Simulation summary

Crystal, Space group, Functional, Average volume per atom [A^3/atom]
Ni8Rh4GeSb8Te7, P3m1, DFT (r2SCAN), 20.8
Li2CaLuMgAlN4, P21/c, PBE0, 11.3
La2Se3, I-42d, r2SCAN+rVV10, 27.8
RbNaSc2O4, P63/mmc, hybrid DFT (HSE06), 13.1
BaSe3S4, P3, r2SCAN+rVV10, 27.8
YMo19O59, P1, r2SCAN+U, 14.0
Ti3Te2O12, P321, DFT (r2SCAN), 11.6
KLaZr7O16, R3, DFT (r2SCAN), 12.8
La2HfTe4Se, Pnma, r2SCAN+rVV10, 29.1
Hf2Ge, I4/mcm, DFT (r2SCAN), 19.2
MgNiH3, Pm-3m, DFT (r2SCAN), 7.3
TiSi15Se16S16, P1, vdW-DF3-opt2, 24.6
Ag2CdSiS4, Pmn21, DFT (r2SCAN), 22.2
CuInZrSeS2, Cmcm, DFT (r2SCAN), 22.3
Rb3BO3, Cmcm, DFT (r2SCAN), 22.5
Na18MnV5Cl36, P-1, hybrid DFT (HSE06), 27.8